Calculated properties

r2SCAN gives a vacancy–yttrium defect pair (V_O–Y_Hf) in monoclinic HfO2 in P21/c, monoclinic (O site, CN = 3 (Hf), d_avg = 2.08 Å, M = 1 μB (q = 0), 0 μB (q = -1)) (remark: such barriers missed their lab check, and real ones can be far lower) an electron capture barrier Eb (classical, CCD, initial charge state q = 0) of 0.00 eV and a nonradiative electron capture barrier in the Marcus approximation, charge state 0 before capture of 0.00 eV.

harmonic transition-state theory on r2SCAN+rVV10//rev-vdW-DF2 predicts that the reaction SiH3CH3* → CH3* + SiH3* on Ru/Si-terminated CsCl-type RuSi(110) precovered with 6.2 CO per nm² (0.97 nm² surface supercell) (remark: the same calculation in rev-vdW-DF2 missed its lab check on clean surfaces' barriers; the surface itself rearranges) has a log₁₀(k_−1/s⁻¹), reverse step, per site with θ = 1 for each reacting adsorbate, T = 300 °C of -0.2 and a common logarithm of the reaction probability per surface collision from the gas phase at 300 °C, layer blocking not included of -6.8.

r2SCAN with semicore states predicts that a Zn atom (bonded to 4 O at 1.91 to 2.06 Å) in amorphous Ga-Zn oxide (Ga:Zn = 1:2) (defect-free, quenched sample 6) (remark: such values missed their lab check; a learned potential made the glass) has a ⁶⁷Zn quadrupole coupling C_Q (eQV_zz/h) of 22.4 MHz.

r2SCAN with half a core hole gives an O atom (of a hydroxyl; neighbours Zn at 1.98 Å (which has 5 O), Zn at 2.05 Å (4 O), In at 2.33 Å (6 O); H at 1.002 Å; 1.0 Å from the defect) at interstitial H (charge +1; as a hydroxyl; nearest metals Zn at 2.2 Å, Zn at 2.4 Å, Zn at 2.5 Å, Ga at 2.5 Å and In at 2.7 Å) in amorphous phase of In-Ga-Zn-O with 1:1:2 cation stoichiometry (1 eV broadening, energies calibrated against the measured ZnO peak) (remark: not checked against measurements; a learned potential made the glass) a maximum cross-section σ_max of the 1st of 2 O K-edge absorption peaks of 1.00 Mb and a peak absorption cross section at the oxygen K edge (2nd peak out of 2) of 1.24 Mb.